Within PET-OMat-S (machine-learned potential), Ag2AlGaTe4 [Pc] (remark: without LO-TO splitting) is found to have a highest optical phonon frequency at Γ of 303 cm⁻¹. SrSnZr2O6 [R3, no. 146] (under 8 GPa pressure) was studied in PET-OMAD-S (machine-learned potential), where its average volume per atom equals 13.2 A^3/atom.